When RhSi₃P₃ [P2₁, monoclinic] is calculated with HSE06 + spin-orbit coupling, the undoped Seebeck coefficient (best conducting, 900 K) is -27 μV/K, the undoped Seebeck coefficient (second, 900 K) is -19 μV/K and the undoped Seebeck coefficient (third, 900 K) is -366 μV/K.

When electrons as charge carriers in defect chalcopyrite zinc gallium telluride [I-4, tetragonal] is calculated with r2SCAN + spin-orbit coupling, the Seebeck coefficient at 600 K (doping 1e+18 per cm³) is -567 μV/K, the Seebeck coefficient at 600 K (doping 1e+19 per cm³) is -372 μV/K, the Seebeck coefficient at 600 K (doping 1e+20 per cm³) is -199 μV/K and the Seebeck coefficient at 600 K (doping 1e+21 per cm³) is -81 μV/K.